Relaxed structures from a DFT study of the Ga vacancy at the Ga core of the Lomer edge dislocation in GaP (F-43m)

They can include metastable forms and reference structures, such as a clean host or a free molecule. Learned potentials proposed many of the starting structures, and made any amorphous part.

The defect in the dipole's cell (Ga279P280, charge -2, net moment 1 μB), relaxed in r2SCAN:
559
Lattice="19.1433 -19.3605 -1.9294 19.1434 19.3605 1.9258 0 0 15.4207" pbc="T T T"
Ga 18.995 -0.79 -0.062
Ga 19.175 -17.299 -0.001
P 17.37 -15.865 -0.001
P 21.189 -15.919 -0.002
Ga 19.659 -11.764 -0.002
Ga 23.493 -11.802 -0.001
Ga 15.914 -11.661 -0.002
Ga 12.155 -11.499 -0.003
P 25.493 -10.456 -0.002
P 21.596 -10.386 -0.003
P 10.211 -10.252 -0.003
P 14.085 -10.25 -0.004
P 17.825 -10.329 -0.004
Ga 8.306 -6.415 0
Ga 12.142 -6.398 -0.004
Ga 15.909 -6.269 -0.016
Ga 19.602 -6.203 -0.001
Ga 23.458 -6.218 0.006
Ga 27.376 -6.124 -0.001
Ga 31.324 -6.124 -0.003
P 10.218 -5.159 -0.002
P 6.469 -5.024 0
P 13.975 -5.005 -0.01
P 17.691 -4.794 -0.038
P 21.499 -4.847 0.01
P 25.363 -4.775 -0.002
P 33.354 -4.771 -0.003
P 29.355 -4.655 -0.003
Ga 9.017 -1.183 -0.002
Ga 11.441 -1.183 -0.003
Ga 5.339 -0.787 0
Ga 15.14 -0.778 -0.02
Ga 1.478 -0.713 0.001
Ga 22.828 -0.684 -0.015
Ga 35.877 -0.668 -0.003
Ga 26.776 -0.578 -0.005
Ga 31.923 -0.574 -0.003
P 18.795 -18.647 1.926
Ga 17.587 -14.502 1.926
Ga 21.399 -14.55 1.926
P 23.408 -13.202 1.925
P 19.546 -13.136 1.926
P 15.84 -12.989 1.926
Ga 10.218 -8.959 1.926
Ga 17.829 -8.986 1.926
Ga 21.6 -8.994 1.926
Ga 25.487 -9.029 1.929
Ga 29.347 -9.028 1.926
Ga 14.084 -8.95 1.922
P 8.274 -7.711 1.927
P 12.151 -7.695 1.924
P 15.961 -7.603 1.915
P 19.695 -7.587 1.924
P 23.542 -7.624 1.93
P 27.419 -7.562 1.926
Ga 10.22 -3.877 1.926
Ga 6.591 -3.713 1.927
Ga 13.861 -3.704 1.923
Ga 17.49 -3.483 1.918
Ga 21.29 -3.462 1.925
Ga 25.219 -3.375 1.924
Ga 33.483 -3.372 1.925
Ga 29.344 -3.223 1.925
P 8.463 -2.423 1.926
P 11.976 -2.427 1.926
P 4.929 -2.127 1.928
P 15.52 -2.122 1.919
P 19.304 -2.066 1.93
P 23.151 -2.038 1.924
P 35.565 -2.033 1.925
P 27.154 -1.929 1.925
P 31.555 -1.927 1.925
Ga 7.873 1.837 1.927
Ga 12.584 1.826 1.921
Ga 3.893 2.015 1.928
Ga 16.553 1.988 1.9
Ga 20.396 2.04 1.917
Ga 24.177 2.108 1.921
Ga 34.533 2.122 1.925
Ga 27.705 2.574 1.925
Ga 31.005 2.576 1.924
P 10.209 2.986 1.927
P 5.994 3.33 1.927
P 14.438 3.333 1.923
P 18.385 3.436 1.924
P 22.197 3.482 1.924
P 25.76 3.766 1.925
P 32.948 3.774 1.925
P 29.356 4.123 1.926
Ga 8.266 7.419 1.929
Ga 12.14 7.421 1.932
Ga 16.07 7.546 1.925
Ga 19.909 7.574 1.922
Ga 23.646 7.668 1.914
Ga 27.417 7.851 1.922
P 10.205 8.889 1.93
P 14.069 8.903 1.928
P 17.972 8.965 1.926
P 21.743 9.016 1.923
P 25.478 9.087 1.92
Ga 23.697 13.048 1.926
Ga 16.115 13.149 1.927
Ga 19.975 13.135 1.926
P 18.098 14.531 1.926
P 21.91 14.519 1.926
Ga 19.175 -17.299 3.854
P 17.37 -15.865 3.854
P 21.189 -15.919 3.854
Ga 19.657 -11.765 3.854
Ga 23.493 -11.804 3.853
Ga 15.912 -11.662 3.855
Ga 12.157 -11.494 3.856
P 25.496 -10.463 3.853
P 21.595 -10.388 3.854
P 17.822 -10.33 3.855
P 10.213 -10.25 3.856
P 14.087 -10.243 3.855
Ga 8.303 -6.416 3.854
Ga 12.134 -6.404 3.855
Ga 15.886 -6.301 3.855
Ga 19.6 -6.219 3.854
Ga 23.453 -6.213 3.853
Ga 27.376 -6.126 3.853
Ga 31.324 -6.126 3.853
P 10.214 -5.159 3.854
P 6.468 -5.023 3.855
P 13.968 -5.014 3.855
P 17.669 -4.837 3.855
P 21.481 -4.834 3.854
P 25.359 -4.773 3.853
P 33.353 -4.771 3.853
P 29.354 -4.656 3.853
Ga 9.014 -1.184 3.854
Ga 11.437 -1.187 3.855
Ga 5.338 -0.787 3.856
Ga 15.122 -0.796 3.854
Ga 1.478 -0.713 3.856
Ga 18.961 -0.728 3.854
Ga 22.833 -0.68 3.853
Ga 35.878 -0.668 3.852
Ga 26.78 -0.577 3.853
Ga 31.924 -0.575 3.853
P 7.436 0.518 3.855
P 13.009 0.514 3.855
P 3.528 0.666 3.856
P 16.915 0.67 3.854
P 20.781 0.708 3.852
P 24.662 0.78 3.853
P 34.052 0.788 3.852
P 28.235 1.293 3.853
P 30.477 1.296 3.853
Ga 10.21 4.449 3.854
Ga 6.155 4.715 3.855
Ga 14.272 4.704 3.854
Ga 18.169 4.792 3.853
Ga 21.98 4.841 3.853
Ga 25.664 5.088 3.853
Ga 33.047 5.098 3.853
Ga 29.358 5.372 3.853
P 8.25 5.971 3.854
P 12.171 5.97 3.855
P 16.159 6.155 3.854
P 20.021 6.214 3.853
P 23.725 6.359 3.853
P 27.422 6.572 3.853
P 31.291 6.58 3.853
Ga 14.077 10.333 3.854
Ga 17.968 10.353 3.854
Ga 21.743 10.354 3.853
Ga 25.492 10.379 3.853
P 16.036 11.745 3.854
P 23.618 11.731 3.853
P 12.145 11.799 3.854
P 19.877 11.765 3.854
Ga 18.281 15.907 3.854
Ga 22.105 15.878 3.854
P 20.283 17.295 3.854
P 18.795 -18.647 5.782
Ga 17.585 -14.502 5.782
Ga 21.397 -14.55 5.782
P 23.406 -13.201 5.781
P 19.544 -13.136 5.782
P 15.838 -12.99 5.783
Ga 10.219 -8.957 5.785
Ga 17.829 -8.986 5.783
Ga 21.6 -8.994 5.782
Ga 25.487 -9.03 5.778
Ga 29.349 -9.031 5.778
Ga 14.085 -8.949 5.788
P 8.278 -7.706 5.785
P 12.152 -7.693 5.786
P 15.962 -7.602 5.796
P 19.695 -7.587 5.785
P 23.542 -7.624 5.776
P 27.42 -7.564 5.779
Ga 10.22 -3.877 5.783
Ga 6.591 -3.713 5.783
Ga 13.861 -3.703 5.786
Ga 17.491 -3.482 5.792
Ga 21.291 -3.462 5.783
Ga 25.219 -3.376 5.782
Ga 33.483 -3.372 5.781
Ga 29.344 -3.223 5.781
P 8.463 -2.423 5.783
P 11.976 -2.427 5.784
P 4.929 -2.127 5.783
P 15.52 -2.122 5.79
P 19.304 -2.066 5.779
P 23.151 -2.038 5.782
P 35.565 -2.033 5.78
P 27.154 -1.929 5.781
P 31.555 -1.927 5.78
Ga 7.873 1.837 5.784
Ga 12.584 1.826 5.788
Ga 3.893 2.015 5.783
Ga 16.554 1.988 5.808
Ga 20.396 2.041 5.787
Ga 24.177 2.108 5.785
Ga 34.533 2.122 5.78
Ga 27.705 2.574 5.781
Ga 31.006 2.576 5.781
P 10.209 2.986 5.783
P 5.994 3.33 5.783
P 14.438 3.333 5.785
P 18.385 3.436 5.783
P 22.198 3.483 5.783
P 25.76 3.766 5.781
P 32.948 3.774 5.781
P 29.356 4.123 5.781
Ga 8.269 7.415 5.781
Ga 12.141 7.42 5.777
Ga 16.07 7.546 5.784
Ga 19.909 7.573 5.786
Ga 23.647 7.669 5.792
Ga 27.418 7.853 5.783
P 10.206 8.888 5.779
P 14.069 8.903 5.781
P 17.972 8.965 5.783
P 21.743 9.016 5.783
P 25.478 9.087 5.786
Ga 23.697 13.048 5.781
Ga 16.115 13.148 5.782
Ga 19.975 13.134 5.782
P 18.098 14.531 5.782
P 21.909 14.518 5.781
Ga 19.172 -17.299 7.709
P 17.367 -15.866 7.709
P 21.186 -15.92 7.709
Ga 19.658 -11.764 7.71
Ga 23.492 -11.802 7.709
Ga 15.914 -11.661 7.711
Ga 12.154 -11.498 7.712
P 25.492 -10.456 7.709
P 21.595 -10.386 7.71
P 10.211 -10.252 7.712
P 14.084 -10.25 7.713
P 17.824 -10.329 7.712
Ga 8.308 -6.412 7.712
Ga 12.143 -6.397 7.714
Ga 15.911 -6.267 7.726
Ga 19.603 -6.203 7.71
Ga 23.458 -6.218 7.701
Ga 27.377 -6.125 7.707
Ga 31.324 -6.125 7.708
P 10.22 -5.157 7.712
P 6.469 -5.023 7.71
P 13.976 -5.004 7.72
P 17.693 -4.79 7.75
P 21.499 -4.846 7.698
P 25.364 -4.776 7.707
P 33.353 -4.771 7.708
P 29.355 -4.655 7.709
Ga 9.017 -1.182 7.711
Ga 11.441 -1.183 7.714
Ga 5.339 -0.786 7.711
Ga 15.14 -0.778 7.728
Ga 1.478 -0.713 7.711
Ga 22.829 -0.684 7.721
Ga 35.877 -0.668 7.708
Ga 26.776 -0.578 7.711
Ga 31.923 -0.574 7.708
P 7.436 0.518 7.711
P 13.008 0.52 7.718
P 3.528 0.666 7.711
P 16.931 0.681 7.745
P 20.781 0.701 7.701
P 24.66 0.777 7.711
P 34.051 0.787 7.707
P 28.233 1.291 7.708
P 30.474 1.296 7.708
Ga 10.199 4.455 7.708
Ga 6.151 4.716 7.71
Ga 14.244 4.729 7.702
Ga 18.164 4.785 7.723
Ga 21.956 4.801 7.738
Ga 25.655 5.081 7.714
Ga 33.045 5.097 7.709
Ga 29.353 5.369 7.709
P 8.243 5.974 7.71
P 12.152 5.986 7.701
P 16.152 6.154 7.708
P 20.016 6.207 7.712
P 23.705 6.334 7.721
P 27.415 6.567 7.711
P 31.287 6.578 7.709
Ga 14.076 10.331 7.71
Ga 17.966 10.353 7.711
Ga 21.741 10.356 7.711
Ga 25.495 10.386 7.711
P 16.034 11.744 7.71
P 23.617 11.732 7.709
P 12.145 11.798 7.709
P 19.875 11.766 7.71
Ga 18.281 15.907 7.709
Ga 22.105 15.878 7.709
P 20.283 17.295 7.709
Ga 18.996 -0.788 7.77
P 18.794 -18.647 9.637
Ga 17.586 -14.502 9.637
Ga 21.397 -14.55 9.637
P 23.404 -13.2 9.637
P 19.544 -13.136 9.637
P 15.838 -12.99 9.638
Ga 10.219 -8.957 9.638
Ga 17.836 -8.979 9.639
Ga 21.601 -8.987 9.636
Ga 25.481 -9.021 9.637
Ga 29.347 -9.029 9.636
Ga 14.087 -8.948 9.639
P 8.278 -7.706 9.639
P 12.153 -7.695 9.639
P 15.963 -7.603 9.644
P 19.701 -7.578 9.639
P 23.537 -7.611 9.639
P 27.419 -7.561 9.636
Ga 10.232 -3.872 9.639
Ga 6.594 -3.712 9.637
Ga 13.892 -3.678 9.646
Ga 21.253 -3.438 9.598
Ga 25.215 -3.372 9.634
Ga 33.483 -3.372 9.636
Ga 29.342 -3.22 9.637
P 8.467 -2.426 9.637
P 11.988 -2.421 9.642
P 4.931 -2.126 9.639
P 23.158 -2.057 9.635
P 35.565 -2.033 9.635
P 27.155 -1.931 9.636
P 31.555 -1.927 9.635
Ga 7.868 1.841 9.639
Ga 12.553 1.841 9.643
Ga 3.89 2.015 9.639
Ga 24.151 2.095 9.649
Ga 34.529 2.122 9.635
Ga 27.693 2.57 9.637
Ga 30.998 2.575 9.638
P 10.19 2.993 9.636
P 5.989 3.331 9.638
P 14.378 3.373 9.623
P 18.357 3.417 9.635
P 25.741 3.753 9.639
P 32.943 3.772 9.636
P 29.345 4.119 9.636
Ga 8.264 7.42 9.637
Ga 12.137 7.421 9.635
Ga 16.065 7.543 9.639
Ga 19.905 7.571 9.641
Ga 23.647 7.671 9.64
Ga 27.416 7.852 9.637
P 10.203 8.889 9.636
P 14.067 8.902 9.637
P 17.968 8.964 9.638
P 21.74 9.015 9.638
P 25.478 9.089 9.638
Ga 23.697 13.049 9.636
Ga 16.114 13.148 9.637
Ga 19.974 13.136 9.637
P 18.097 14.532 9.637
P 21.91 14.519 9.637
Ga 17.597 -3.354 9.686
P 15.548 -2.097 9.66
Ga 20.323 1.922 9.704
Ga 16.461 2.03 9.695
P 22.134 3.409 9.665
P 19.424 -1.947 9.76
Ga 19.172 -17.299 11.564
P 17.367 -15.866 11.564
P 21.186 -15.919 11.564
Ga 19.66 -11.763 11.564
Ga 23.491 -11.8 11.564
Ga 15.915 -11.66 11.565
Ga 12.154 -11.498 11.564
P 25.491 -10.455 11.564
P 21.596 -10.383 11.564
P 10.211 -10.253 11.565
P 14.085 -10.25 11.564
P 17.825 -10.328 11.565
Ga 8.309 -6.411 11.565
Ga 12.145 -6.396 11.565
Ga 15.913 -6.265 11.565
Ga 19.62 -6.188 11.564
Ga 23.436 -6.191 11.564
Ga 27.373 -6.122 11.564
Ga 31.322 -6.124 11.563
P 10.221 -5.156 11.565
P 6.47 -5.022 11.565
P 13.978 -5.006 11.565
P 17.698 -4.801 11.566
P 21.49 -4.801 11.565
P 25.361 -4.771 11.563
P 33.353 -4.771 11.563
P 29.354 -4.655 11.563
Ga 9.012 -1.185 11.565
Ga 11.434 -1.175 11.566
Ga 5.339 -0.786 11.566
Ga 1.478 -0.713 11.566
Ga 15.181 -0.691 11.566
Ga 22.744 -0.7 11.563
Ga 35.876 -0.668 11.563
Ga 26.754 -0.58 11.563
Ga 31.922 -0.574 11.563
P 20.562 0.427 11.558
P 7.434 0.518 11.566
P 12.983 0.534 11.566
P 3.526 0.666 11.566
P 24.614 0.746 11.563
P 16.936 0.764 11.564
P 34.05 0.787 11.563
P 28.222 1.286 11.563
P 30.466 1.292 11.563
Ga 10.194 4.456 11.565
Ga 6.148 4.717 11.566
Ga 14.238 4.726 11.565
Ga 18.16 4.772 11.564
Ga 21.959 4.809 11.564
Ga 25.654 5.08 11.563
Ga 33.045 5.097 11.563
Ga 29.351 5.367 11.563
P 8.239 5.977 11.566
P 12.147 5.987 11.565
P 16.149 6.15 11.565
P 20.011 6.203 11.564
P 23.707 6.338 11.564
P 27.414 6.566 11.564
P 31.285 6.575 11.564
Ga 14.074 10.332 11.565
Ga 17.965 10.353 11.565
Ga 21.741 10.357 11.564
Ga 25.495 10.387 11.564
P 16.033 11.744 11.565
P 23.617 11.733 11.564
P 12.143 11.799 11.565
P 19.874 11.766 11.564
Ga 18.282 15.908 11.564
Ga 22.106 15.879 11.564
P 20.283 17.296 11.564
Ga 17.598 -3.357 13.449
P 19.421 -1.95 13.369
Ga 20.321 1.918 13.419
Ga 16.46 2.03 13.434
P 18.795 -18.647 13.492
Ga 17.586 -14.502 13.491
Ga 21.398 -14.549 13.491
P 23.406 -13.2 13.491
P 19.545 -13.136 13.491
P 15.839 -12.99 13.491
Ga 10.22 -8.957 13.491
Ga 17.836 -8.979 13.49
Ga 21.601 -8.987 13.492
Ga 25.481 -9.021 13.491
Ga 29.347 -9.029 13.492
Ga 14.087 -8.948 13.49
P 8.278 -7.706 13.491
P 12.153 -7.695 13.49
P 15.963 -7.604 13.486
P 19.701 -7.578 13.49
P 23.538 -7.611 13.489
P 27.419 -7.561 13.492
Ga 10.231 -3.873 13.492
Ga 6.593 -3.713 13.494
Ga 13.891 -3.679 13.485
Ga 21.251 -3.438 13.532
Ga 25.213 -3.37 13.492
Ga 33.483 -3.372 13.491
Ga 29.341 -3.219 13.49
P 8.467 -2.426 13.494
P 11.987 -2.421 13.49
P 4.931 -2.127 13.494
P 15.549 -2.098 13.47
P 23.156 -2.057 13.491
P 35.565 -2.033 13.49
P 27.155 -1.931 13.49
P 31.555 -1.927 13.491
Ga 7.868 1.842 13.493
Ga 12.553 1.841 13.487
Ga 3.89 2.015 13.494
Ga 24.151 2.094 13.478
Ga 34.529 2.122 13.49
Ga 27.692 2.569 13.489
Ga 30.998 2.575 13.489
P 10.19 2.994 13.495
P 5.989 3.331 13.493
P 14.378 3.373 13.507
P 18.357 3.416 13.493
P 22.132 3.407 13.461
P 25.74 3.752 13.488
P 32.942 3.772 13.49
P 29.344 4.118 13.49
Ga 8.264 7.421 13.494
Ga 12.137 7.422 13.495
Ga 16.065 7.543 13.49
Ga 19.904 7.571 13.487
Ga 23.647 7.671 13.487
Ga 27.416 7.852 13.49
P 10.202 8.89 13.494
P 14.067 8.903 13.493
P 17.968 8.964 13.492
P 21.74 9.015 13.49
P 25.478 9.089 13.49
Ga 16.114 13.149 13.492
Ga 19.975 13.136 13.492
Ga 23.698 13.05 13.491
P 18.097 14.532 13.492
P 21.91 14.52 13.492
P 7.436 0.518 15.42
P 13.008 0.52 15.412
P 3.528 0.666 15.421
P 16.931 0.68 15.383
P 20.78 0.699 15.424
P 24.659 0.777 15.416
P 34.051 0.787 15.418
P 28.233 1.291 15.419
P 30.474 1.296 15.418
Ga 10.199 4.456 15.423
Ga 6.151 4.717 15.421
Ga 14.244 4.73 15.428
Ga 18.164 4.784 15.404
Ga 21.955 4.799 15.388
Ga 25.655 5.08 15.412
Ga 33.045 5.097 15.417
Ga 29.352 5.368 15.417
P 8.242 5.976 15.422
P 12.151 5.986 15.429
P 16.152 6.154 15.421
P 20.016 6.207 15.415
P 23.704 6.333 15.405
P 27.414 6.566 15.416
P 31.286 6.575 15.417
Ga 14.076 10.332 15.42
Ga 17.966 10.353 15.418
Ga 21.742 10.356 15.417
Ga 25.496 10.387 15.416
P 16.034 11.744 15.42
P 23.617 11.732 15.418
P 12.144 11.799 15.42
P 19.875 11.766 15.419
Ga 18.282 15.908 15.42
Ga 22.106 15.878 15.42
P 20.283 17.295 15.419
